## SiC [P3m1, trigonal]
rev-vdW-DF2 results
average DOS within approximately ±0.2 eV of the Fermi level: 0.260 states/eV per atom

## Sn2AuSb2 [Aea2, orthorhombic], (001) in-plane biaxial strain of -2%
PBE results
remark: doubtful
average DOS within approximately ±0.2 eV of the Fermi level: 0.459 states/eV per atom

## Sr2HfNbO6 [I4/m]
PBE results
average DOS within approximately ±0.2 eV of the Fermi level: 0.258 states/eV per atom

## ordered Hf0.5Zr0.5N [P4/mmm, tetragonal]
RPBE+SOC results
average DOS within approximately ±0.2 eV of the Fermi level: 0.302 states/eV per atom
mean Fermi velocity ⟨vF⟩: 10.21 10⁵ m/s

## SnCoS3 [R3c, rhombohedral], spin polarisation off
LDA results
average DOS within approximately ±0.2 eV of the Fermi level: 0.538 states/eV per atom

## VWSeTe3 [P3m1, trigonal], (0001) in-plane biaxial strain of +1.2%
r2SCAN results
remark: doubtful
average DOS within approximately ±0.2 eV of the Fermi level: 0.080 states/eV per atom
spin polarization ratio near the Fermi energy: -8.47 %

## CuPt-ordered In2SbAs [R3m], +2.4% biaxial strain in the (0001) plane, other dimensions held
PBE results
remark: doubtful
average DOS within approximately ±0.2 eV of the Fermi level: 0.040 states/eV per atom

## Ga2RhLi [Fm-3m, cubic]
WC results
average DOS within approximately ±0.2 eV of the Fermi level: 0.395 states/eV per atom
mean Fermi velocity ⟨vF⟩: 8.125 10⁵ m/s